Simulation summary

NiAs2O6 (P-31m)
functional: MACE-MPA-0 (machine-learned potential)
cell volume per atom: 10.3 Å^3/atom